Simulation summary

aqueous cleavage of the B-O bond of B(OH)2-OSi(OH)3 (a cluster model of borosilicate glass) by HO2⁻ (keeping its O-O bond), 1 M etchant, 3 more waters treated explicitly, associative channel | PBE0-D3(BJ)/SMD//B3LYP-D4 (remark: this method missed its lab check) | overall free-energy barrier ΔG‡ (25 °C, largest climb from the reactants or any earlier minimum) 49.6 kJ mol⁻¹ | log10(k_Eyring/s⁻¹) per bond at 25 °C with 1 mol/L etchant 4.1
the aqueous cleavage of the Si-N bond of SiF3-NHSiH3 (a cluster model of silicon nitride) by water (helped by acetic acid), 3 further explicit waters, etchant at 1 mol/L, an alternative to the lowest path found, associative path | r²SCAN-D4/SMD//B3LYP-D4 (remark: this method missed its lab check; rough, as a constrained structure stands in for a saddle; ωB97M-V's Si-N barriers are far below those from measured etch rates) | overall free-energy barrier ΔG‡ (25 °C, largest climb from the reactants or any earlier minimum) 25.3 kJ mol⁻¹